Computed values

Crystal	Case	Method	Remark	Result
interstitial hydrogen near the interface between amorphous Al2O3 and the underlying amorphous SiO2	depth of 5.1 Å in amorphous SiO2 from interface 1, 1 O neighbor(s) in charge state +1, 1 Si neighbor(s) in charge state -1	DFT-HSE06	one site in one model; a metastable level; its depth differs with its charge; this method missed its lab check	thermodynamic transition level ε(+1/0) relative to the valence band maximum of amorphous Al2O3 5.04 eV; depth of the (+1/0) defect level below the conduction band edge of amorphous Al2O3 0.40 eV; thermodynamic transition level ε(+1/0) relative to the valence band maximum of amorphous SiO2 5.55 eV; depth of the (+1/0) defect level below the conduction band edge of amorphous SiO2 1.92 eV; thermodynamic transition level ε(0/-1) relative to the valence band maximum of amorphous Al2O3 2.43 eV; depth of the (0/-1) defect level below the conduction band edge of amorphous Al2O3 3.01 eV
tetragonal (P42/nmc) phase of Hf0.5Zr0.5O2 doped with Dy on 18.8% of cation sites, with 4.69% of the O sites vacant for charge compensation	stress-free, Hf13Zr13Dy6O61 SQS supercell, one configuration	DFT-r2SCAN	not checked against measurements; the tetragonal cell is distorted, and is tetragonal only on average; nearer to cubic than to tetragonal	average high-frequency dielectric constant ε∞ 4.73
H-transfer step from adsorbed CH3CH(CH3)OH to the Co(0001) surface, CH3CH(CH3)OH* → CH3C(CH3)OH* + H*	-	rev-vdW-DF2	-	stretched C-H bond length in the TS geometry (bond breaking) 1.54 Å; absolute value of the transition-state imaginary frequency, frozen slab 915 cm⁻¹; net Bader charge on the adsorbate in the activated complex -0.15 e; zero-point energy contribution to the forward activation barrier -0.18 eV
InGaZnO4 in a low-density amorphous state at 4.75 g/cm³	mean spectrum of 8 random O atoms, quenched structure 3, no defects, broadening of 1 eV, energy axis shifted so the ZnO peak matches experiment	r²SCAN with a full core hole	such values missed their lab check; a learned potential made the glass	O K-edge absorption threshold (taken at a cross-section of 0.25 Mb) 531.84 eV; centroid energy of the O K-edge absorption spectrum between 528 and 548 eV 538.55 eV; O K-edge absorption peak energy (single peak) 534.6 eV
bare TiN(100) slab	reaction Mo(NtBu)2(NMe2)2 → Mo(NtBu)2(NMe2)* + NMe2* (Mo(NtBu)2(NMe2)2 = bis(tert-butylimido)bis(dimethylamido)molybdenum) at a full inhibitor layer of pyridine (bound by pyridine → C5H4N* + ½ H2; 4.5 per nm²), less one molecule per cell,, surface cell area 1.78 nm², p = 10 Pa	transition-state theory on rev-vdW-DF2//r²SCAN+rVV10	not checked against measurements; from a constrained structure, not a true saddle; with estimated vibrations	Arrhenius activation energy of the surface reaction starting from the adsorbed state at 250 °C 1.36 eV; log10 of the rate constant from the adsorbed state in s⁻¹ at 250 °C -4.5; log₁₀ of the forward reaction rate per surface site (s⁻¹) at 250 °C, back reaction ignored -15.2
deprotonation of [GeCl2(OH)2(H2O)] to [GeCl2(OH)3]⁻ and H⁺ in aqueous solution	-	DLPNO-CCSD(T)/CBS//B3LYP-D4 plus ωB97M-V/SMD solvation with no outer waters and a literature proton hydration energy	the same calculation in ωB97M-V/SMD missed its lab check; the method's mean absolute error on like measurements is 4.4 log units	acidity constant pK_a at 25 °C -2.3
In-Ga-Zn oxide (amorphous, 1:1:4 metal atomic ratio)	O atom (bonded to 3 Zn; to 4 Zn without the defect; 3.25 Å from the defect) at an O vacancy (charge 0; the missing O was bonded to 1 Ga and 2 Zn; nearest metals Ga at 1.5 Å, Zn at 1.7 Å, Zn at 1.7 Å, Zn at 3.4 Å and Zn at 3.4 Å)	LAK on r²SCAN geometries	such values missed their lab check; a learned potential made the glass	electric quadrupole coupling constant C_Q of the O-17 nucleus 3.84 MHz
S_Nb defect 1.2 Å beneath the Si-terminated (10-12) surface of NbSi2	relaxed S position: off-site	BEEF-vdW on rescaled rev-vdW-DF2 geometries	the same calculation in rev-vdW-DF2 missed its lab check on pure metals; metastable, as the impurity lies lower away from the site	substitution energy ΔE_sub (S reservoir: H2S gas minus H2, Nb reservoir: solid Nb) 1.60 eV; energy of segregation from the corresponding site 4.1 Å deep to this site (negative if favorable) -2.65 eV